According to r²SCAN+rVV10, HgSnS [Cmcm, orthorhombic] (at a pressure of 0.5 GPa) has a d_max from Hg to its first coordination shell of 2.923 Å and a relative volume change of -1.881 %.